Simulation summary

We ran revPBE on Pt2GeSi (space group Pmc21) (remark: doubtful: it includes the strain energy of another functional's geometry) and found that its formation energy is -0.4 eV per atom. We ran MACE-MPA-0 (machine-learned potential) on YAlScGaN4 (space group #8) and found that its formation energy is -1.1 eV per atom. When W6CoIr (space group Pm-3) is calculated with GGA-PBE, the formation energy is 0.1 eV per atom. When LaYO3 (space group P-3m1) is calculated with r²SCAN, the formation energy is -3.7 eV per atom.